Computed values

| Compound | Symmetry | Case | Functional | Remark | Result |
|---|---|---|---|---|---|
| h-BN | - | B antisite on the N site, net spin 1 μB at charge +1 and 0 μB at charge 0 | DD-r²SCAN + one-dimensional multiphonon theory with HSE06 coupling | one vibration describes it poorly; from an extrapolated curve; depends on where the coupling is taken; such values missed their lab check badly, and real capture can be far faster | direct multiphonon hole capture cross-section at 300 K, charge state 0 1.3e-15 cm² |
| rutile TiO$_2$ | - | substitutional Al on the Ti site, net spin 2 μB at charge +1 and 1 μB at charge 0 | HISS + one-dimensional multiphonon theory with HSE06 coupling | depends on the cell's size; the host also self-traps holes; from an extrapolated curve; such values missed their lab check badly, and real capture can be far faster | direct multiphonon hole capture cross-section at 300 K, charge state 0 1.7e-15 cm² |
| monoclinic HfO$_2$ | P2$_1$/c, no. 14 | substitutional N on the O site paired with substitutional N on the O site, on the O site with 4 Hf neighbours at a mean 2.20 Å and the O site with 4 Hf neighbours at a mean 2.20 Å, net spin 0 μB at charge 0 and 1 μB at charge -1, in a metastable form at charge 0 | HISS + one-dimensional multiphonon theory with HSE06 coupling | one charge is never the lowest (negative U); a lower electronic state was found; the carrier changes its orbital on the way; from an extrapolated curve; other routes probably dominate; such values missed their lab check badly, and real capture can be far faster | direct nonradiative multiphonon electron capture cross section at T = 300 K, initial charge state 0 3.1e-19 cm² |
| diamond cubic Si | Fd-3m | Ge on Si's site next to N on Si's site, net spin 1 μB at charge 0 and 0 μB at charge -1 | DD-r²SCAN + one-dimensional multiphonon theory with HSE06 coupling | such values missed their lab check badly, and real capture can be far faster | direct nonradiative multiphonon electron capture cross section at T = 300 K, initial charge state 0 4.8e-14 cm² |
| InGaZnO$_4$ | P2/m, no. 10 | substitutional Sn on the In site paired with a Zn antisite on the Ga site, with its cations ordered, on the In site with 6 O neighbours at a mean 2.19 Å, net spin 1 μB at charge +1 and 0 μB at charge 0 | HSE06 + one-dimensional multiphonon theory | from an extrapolated curve; such values missed their lab check badly, and real capture can be far faster | direct multiphonon hole capture cross-section at 300 K, charge state 0 8.2e-17 cm²; direct multiphonon hole capture cross-section at 150 K, charge state 0 6.8e-17 cm²; direct multiphonon hole capture cross-section at 450 K, charge state 0 9.3e-17 cm²; direct multiphonon hole capture coefficient at 300 K for the defect in charge state 0 6.7e-10 cm³/s; local Arrhenius activation energy of the cross-section for capturing a hole at charge 0, near 300 K 0.01 eV |
| α-Al$_2$O$_3$ | R$\bar{3}$c, no. 167 | substitutional Ge on the Al site, net spin 1 μB at charge 0 and 0 μB at charge -1 | HSE06 + one-dimensional multiphonon theory | one charge is never the lowest (negative U); such values missed their lab check badly, and real capture can be far faster | direct nonradiative multiphonon electron capture cross section at T = 300 K, initial charge state 0 1e-15 cm²; direct nonradiative multiphonon electron capture cross section at T = 150 K, initial charge state 0 9.1e-16 cm²; direct nonradiative multiphonon electron capture cross section at T = 450 K, initial charge state 0 1.5e-15 cm²; direct multiphonon electron capture coefficient at 300 K for the defect in charge state 0 2e-08 cm³/s; apparent activation energy for thermally activated electron capture, from σ$_n$(T) near 300 K, capture at charge 0 0.02 eV |
| zinc-blende ZnS | - | S monovacancy, net spin 1 μB at charge +1 and 0 μB at charge 0 | r²SCAN + one-dimensional multiphonon theory with HSE06 coupling | one charge is never the lowest (negative U); one vibration describes it poorly; other routes probably dominate; such values missed their lab check badly, and real capture can be far faster | direct nonradiative multiphonon electron capture cross section at T = 300 K, initial charge state +1 2.7e-14 cm²; direct multiphonon hole capture cross-section at 300 K, charge state 0 2.8e-16 cm² |
| 3C-GaP | - | Ga antisite on the P site, net spin 1 μB at charge -1 and 0 μB at charge -2 | HSE06 + one-dimensional multiphonon theory | other routes probably dominate; such values missed their lab check badly, and real capture can be far faster | direct nonradiative multiphonon electron capture cross section at T = 300 K, initial charge state -1 5.1e-23 cm²; direct nonradiative multiphonon electron capture cross section at T = 450 K, initial charge state -1 2.2e-21 cm²; direct multiphonon electron capture coefficient at 300 K for the defect in charge state -1 9.7e-16 cm³/s; apparent activation energy for thermally activated electron capture, from σ$_n$(T) near 300 K, capture at charge -1 0.25 eV |
| 2H-AlN | - | substitutional Co on the Al site, net spin 3 μB at charge -1 and 2 μB at charge -2 | HSE06 + one-dimensional multiphonon theory | such values missed their lab check badly, and real capture can be far faster | direct nonradiative multiphonon electron capture cross section at T = 300 K, initial charge state -1 6.6e-20 cm²; direct nonradiative multiphonon electron capture cross section at T = 150 K, initial charge state -1 7e-21 cm²; direct nonradiative multiphonon electron capture cross section at T = 450 K, initial charge state -1 2.6e-19 cm²; direct multiphonon electron capture coefficient at 300 K for the defect in charge state -1 1.4e-12 cm³/s; apparent activation energy for thermally activated electron capture, from σ$_n$(T) near 300 K, capture at charge -1 0.09 eV |
| 4H-SiC | P6$_3$mc, no. 186 | substitutional Sc on the Si site paired with a C monovacancy, on the hexagonal site of C and the quasi-cubic site of Si, net spin 1 μB at charge 0 and 0 μB at charge -1 | DD-r²SCAN + one-dimensional multiphonon theory with HSE06 coupling | the spin is unsure; a lower electronic state was found; such values missed their lab check badly, and real capture can be far faster | direct nonradiative multiphonon electron capture cross section at T = 300 K, initial charge state 0 5.9e-18 cm² |
| rock-salt MgO | - | substitutional Pb on the Mg site, net spin 1 μB at charge +1 and 0 μB at charge 0 | HSE06 + one-dimensional multiphonon theory | other routes probably dominate; such values missed their lab check badly, and real capture can be far faster | direct nonradiative multiphonon electron capture cross section at T = 300 K, initial charge state +1 2.2e-19 cm²; direct nonradiative multiphonon electron capture cross section at T = 150 K, initial charge state +1 2.2e-19 cm²; direct nonradiative multiphonon electron capture cross section at T = 450 K, initial charge state +1 5.8e-19 cm²; direct multiphonon electron capture coefficient at 300 K for the defect in charge state +1 4.3e-12 cm³/s; apparent activation energy for thermally activated electron capture, from σ$_n$(T) near 300 K, capture at charge +1 0.04 eV; direct multiphonon hole capture cross-section at 300 K, charge state 0 2.7e-24 cm² |
| wurtzite GaN | P63mc | O on N's site next to interstitial H, net spin 1 μB at charge +1 and 0 μB at charge 0, in a metastable form at charge +1 | HISS + one-dimensional multiphonon theory with HSE06 coupling | one charge is never the lowest (negative U); the pair isn't bound at some charges; other routes probably dominate; such values missed their lab check badly, and real capture can be far faster | direct nonradiative multiphonon electron capture cross section at T = 300 K, initial charge state +1 1.1e-15 cm² |
| baddeleyite (ZrO$_2$) | - | substitutional Sr on the Zr site, net spin 1 μB at charge +1 and 0 μB at charge 0 | DD-r²SCAN + one-dimensional multiphonon theory with HSE06 coupling | the same atoms are lower as another defect; the host also self-traps holes; from an extrapolated curve; near or past the s-wave limit, so it only shows fast capture; such values missed their lab check badly, and real capture can be far faster | direct multiphonon hole capture cross-section at 300 K, charge state 0 2.1e-14 cm² |
| cubic GaAs | - | As antisite on the Ga site paired with an interstitial H atom, net spin 1 μB at charge 0 and 0 μB at charge -1 | HISS + one-dimensional multiphonon theory with HSE06 coupling | one charge is never the lowest (negative U); such values missed their lab check badly, and real capture can be far faster | direct nonradiative multiphonon electron capture cross section at T = 300 K, initial charge state 0 1.1e-16 cm² |
| zinc-blende CdTe | - | interstitial H atom, net spin 1 μB at charge 0 and 0 μB at charge -1 | DD-r²SCAN + one-dimensional multiphonon theory with HSE06 coupling | one charge is never the lowest (negative U); one vibration describes it poorly; such values missed their lab check badly, and real capture can be far faster | direct nonradiative multiphonon electron capture cross section at T = 300 K, initial charge state 0 1.8e-24 cm² |
| tetragonal GeO$_2$ | - | substitutional Co on the Ge site, net spin 1 μB at charge 0 and 0 μB at charge -1 | HISS + one-dimensional multiphonon theory with HSE06 coupling | other routes probably dominate; depends on where the coupling is taken; such values missed their lab check badly, and real capture can be far faster | direct multiphonon hole capture cross-section at 300 K, charge state -1 3.5e-15 cm² |
| HfZrO4 | Pc | interstitial N, net spin 0 μB at charge -1 and 1 μB at charge -2 | DD-r²SCAN + one-dimensional multiphonon theory with HSE06 coupling | one charge is never the lowest (negative U); from an extrapolated curve; such values missed their lab check badly, and real capture can be far faster | direct nonradiative multiphonon electron capture cross section at T = 300 K, initial charge state -1 9.3e-20 cm² |
| beta-Ga2O3 | C2/m | P on O's site, on the O site with 4 Ga neighbours at a mean 2.01 Å, net spin 0 μB at charge +5 and 1 μB at charge +4 | DD-r²SCAN + one-dimensional multiphonon theory with HSE06 coupling | it has rearranged away from the named sites; the same atoms are lower as another defect; one charge is never the lowest (negative U); an unsure charge correction; the carrier changes its orbital on the way; from an extrapolated curve; near or past the s-wave limit, so it only shows fast capture; such values missed their lab check badly, and real capture can be far faster | direct nonradiative multiphonon electron capture cross section at T = 300 K, initial charge state +5 3.6e-13 cm² |
| ZrSiO4 | I41/amd | N on O's site, net spin 1 μB at charge +2 and 0 μB at charge +1, in a metastable form at charge +1 | HSE06 + one-dimensional multiphonon theory | one charge is never the lowest (negative U); the same atoms are lower as another defect; such values missed their lab check badly, and real capture can be far faster | direct multiphonon hole capture cross-section at 300 K, charge state +1 2e-18 cm²; direct multiphonon hole capture cross-section at 150 K, charge state +1 1.6e-19 cm²; direct multiphonon hole capture cross-section at 450 K, charge state +1 6.1e-18 cm²; direct multiphonon hole capture coefficient at 300 K for the defect in charge state +1 1.2e-11 cm³/s; local Arrhenius activation energy of the cross-section for capturing a hole at charge +1, near 300 K 0.08 eV |
| beta-Si$_3$N$_4$ | P6$_3$/m, no. 176 | interstitial O atom paired with an interstitial O atom, net spin 1 μB at charge -1 and 0 μB at charge -2 | HISS + one-dimensional multiphonon theory with HSE06 coupling | from an extrapolated curve; other routes probably dominate; such values missed their lab check badly, and real capture can be far faster | direct multiphonon hole capture cross-section at 300 K, charge state -2 1.1e-16 cm² |
| tetragonal rutile SnO$_2$ | - | substitutional N on the O site, net spin 2 μB at charge +3 and 1 μB at charge +2 | HISS + one-dimensional multiphonon theory with HSE06 coupling | it has rearranged away from the named sites; one charge is never the lowest (negative U); other routes probably dominate; depends on where the coupling is taken; such values missed their lab check badly, and real capture can be far faster | direct nonradiative multiphonon electron capture cross section at T = 300 K, initial charge state +3 7.5e-16 cm² |
| tetragonal SrTiO$_3$ | - | substitutional Cu on the Ti site, net spin 1 μB at charge +2 and 0 μB at charge +1 | HSE06 + one-dimensional multiphonon theory | a lower electronic state was found; depends on the cell's size; may include a distortion of the host itself; other routes probably dominate; such values missed their lab check badly, and real capture can be far faster | direct multiphonon hole capture cross-section at 300 K, charge state +1 3.2e-18 cm²; direct multiphonon hole capture cross-section at 150 K, charge state +1 7.9e-19 cm²; direct multiphonon hole capture cross-section at 450 K, charge state +1 7.1e-18 cm²; direct multiphonon hole capture coefficient at 300 K for the defect in charge state +1 2.1e-11 cm³/s; local Arrhenius activation energy of the cross-section for capturing a hole at charge +1, near 300 K 0.05 eV |
| zinc-blende Si$_{0.5}$Ge$_{0.5}$ | F$\bar{4}$3m, no. 216 | substitutional C on the Si site paired with a Ge monovacancy, an ordered alloy, net spin 0 μB at charge 0 and 1 μB at charge -1 | r²SCAN + one-dimensional multiphonon theory with HSE06 coupling | the same atoms are lower as another defect; the spin is unsure; may be a broken-symmetry spin state; the carrier changes its orbital on the way; from an extrapolated curve; such values missed their lab check badly, and real capture can be far faster | direct nonradiative multiphonon electron capture cross section at T = 300 K, initial charge state 0 3.6e-16 cm² |
| cubic In$_2$O$_3$ | - | substitutional Re on the In site, on the In site with 6 O neighbours at a mean 2.19 Å, net spin 1 μB at charge +3 and 2 μB at charge +2 | r²SCAN + one-dimensional multiphonon theory with HSE06 coupling | from an extrapolated curve; such values missed their lab check badly, and real capture can be far faster | direct nonradiative multiphonon electron capture cross section at T = 300 K, initial charge state +3 2.4e-14 cm² |
| wurtzite ZnO | P63mc | In on Zn's site next to interstitial H, net spin 1 μB at charge +1 and 0 μB at charge 0, in a metastable form at charge +1 | HISS + one-dimensional multiphonon theory with HSE06 coupling | one charge is never the lowest (negative U); the pair isn't bound at some charges; other routes probably dominate; depends on where the coupling is taken; such values missed their lab check badly, and real capture can be far faster | direct multiphonon hole capture cross-section at 300 K, charge state 0 9.6e-19 cm² |
| zinc-blende GaSb | - | Ga monovacancy, net spin 1 μB at charge -2 and 0 μB at charge -3 | HSE06 + one-dimensional multiphonon theory | other routes probably dominate; such values missed their lab check badly, and real capture can be far faster | direct nonradiative multiphonon electron capture cross section at T = 300 K, initial charge state -2 4.8e-19 cm²; direct nonradiative multiphonon electron capture cross section at T = 150 K, initial charge state -2 1.7e-20 cm²; direct nonradiative multiphonon electron capture cross section at T = 450 K, initial charge state -2 1.6e-18 cm²; direct multiphonon electron capture coefficient at 300 K for the defect in charge state -2 3e-11 cm³/s; apparent activation energy for thermally activated electron capture, from σ$_n$(T) near 300 K, capture at charge -2 0.10 eV |